Simulation summary

G0W0 from r2SCAN gives H₄OGe₂Br₂ (R3m) (start: r²SCAN) a smallest direct energy gap from single-shot GW with r²SCAN orbitals and eigenvalues of 1.38 eV and an energy of the minimum direct gap above Eg in r²SCAN-based G₀W₀ of 0.00 eV.
r2SCAN+rVV10 predicts that SrLiN (P4/nmm) has a V/N of 13.8 Å^3/atom.